First-principles data

Crystal & Symmetry & Theory & Density of states within about 0.2 eV of the Fermi energy [states/eV per atom] & Mean Fermi speed [10⁵ m/s] \\
\hline
Cd2SSe & R-3m & GGA-PBEsol & 0.231 & 3.275 \\